First-principles data

## InGaZnO4 (amorphous, low density, 4.75 g/cm³), In atom (bonded to 5 O at 2.04 to 2.20 Å), quenched sample no. 6, free of defects
r²SCAN results
remark: such values missed their lab check, which had only other elements; a learned potential made the glass
quadrupole coupling C_Q of ¹¹⁵In: -153 MHz
field-gradient asymmetry η: 0.40